DFT results

- AgCuNiSn [F-43m]: WC density of states within about 0.2 eV of the Fermi energy 0.400 states/eV per atom, mean Fermi velocity ⟨vF⟩ 8.248 10⁵ m/s